Formula  Symmetry  Method  Remark  Result
CdSe (cadmium(II) selenide)  P6_3mc  r2SCAN with spin–orbit coupling  The undoped crystal's own electrons and holes change the coefficient by 10 μV/K or more up to 10¹⁸ per cm³ at 900 K, and the second set's often at heavier doping and lower temperature too. Those values hang on the gap, and on giving electrons and holes the same relaxation time. r2SCAN usually makes a gap too narrow. HSE06 gives these bands a gap of 1.43 eV  undoped Seebeck coefficient (600 K) -668 μV/K; undoped Seebeck coefficient (900 K) -452 μV/K
ZrNbP  Pnma  DFT (r2SCAN)  -  rms displacement at 298 K (Zr, a) 0.060 Å; rms displacement at 298 K (Zr, b) 0.057 Å; rms displacement at 298 K (Zr, c) 0.061 Å; rms displacement at 298 K (Nb, a) 0.053 Å; rms displacement at 298 K (Nb, b) 0.056 Å; rms displacement at 298 K (Nb, c) 0.050 Å